{"formula": "TiTa2SiC4", "sg": "P3m1", "xc": "DFT-LDA", "DOS near E_F (about ±0.2 eV) [states/eV per atom]": 0.286}
{"formula": "Rh1 W4", "sg": "No. 166", "xc": "r2SCAN+SOC", "DOS near E_F (about ±0.2 eV) [states/eV per atom]": 1.127}
{"formula": "Pt5 Sr1", "sg": "No. 191", "case": "+2.4% biaxial strain in the (10-10) plane, other dimensions held", "xc": "r²SCAN", "DOS near E_F (about ±0.2 eV) [states/eV per atom]": 0.621, "strain-induced change in total energy [meV per atom]": 26.61, "average in-plane stress (σ_xx + σ_yy)/2 (tensile > 0) [GPa]": 8.907}
{"formula": "Co1 Si2 Zr2", "sg": "No. 12", "case": "+1.6% uniaxial strain along [010]", "xc": "GGA-PBEsol", "DOS near E_F (about ±0.2 eV) [states/eV per atom]": 0.697, "strain-induced change in total energy [meV per atom]": 2.173, "σ (uniaxial, tension positive) [GPa]": 2.944}
{"formula": "Cu1 Ru1 Zn1", "sg": "No. 129", "case": "on the lattice of RuCuAl", "xc": "GGA-PBEsol", "DOS near E_F (about ±0.2 eV) [states/eV per atom]": 0.294}
{"formula": "SrCaPdGa", "sg": "Amm2", "xc": "HSE", "DOS near E_F (about ±0.2 eV) [states/eV per atom]": 0.500, "average v_F [10⁵ m/s]": 5.527}
{"formula": "Hg5 S1 Se4", "sg": "No. 139", "xc": "GGA-PBEsol", "DOS near E_F (about ±0.2 eV) [states/eV per atom]": 0.472}
{"formula": "Au1 Ni2 W1", "sg": "No. 123", "xc": "GGA-PBEsol", "DOS near E_F (about ±0.2 eV) [states/eV per atom]": 0.602, "average v_F [10⁵ m/s]": 4.329, "G_VRH [GPa]": 81.68, "Young's modulus (Voigt–Reuss–Hill average) [GPa]": 219.2, "second-order elastic constant C11 [GPa]": 386.8, "second-order elastic constant C12 [GPa]": 147.6}